- ZrO$_2$, tetragonal, S.G. P42/nmc, 37.5% of cation sites occupied by Ce, cell and ions relaxed to zero stress, single Zr$_{20}$Ce$_{12}$O$_{64}$ SQS cell: r2SCAN+rVV10 (remark: this method missed its lab check; the antipolar phase is strongly distorted) energy relative to the antipolar Pbca phase -38.8 meV per formula unit
- Si-doped t-HfO$_2$ (P42/nmc) at 12.5% of cation sites, with dopants filling successive neighbouring cation planes perpendicular to the polar-phase c axis, Hf$_{28}$Si$_4$O$_{64}$ cell at its equilibrium lattice parameters: r2SCAN+rVV10 (remark: this method missed its lab check; the tetragonal cell is distorted, and is tetragonal only on average) energy relative to the antipolar Pbca phase -135.3 meV per formula unit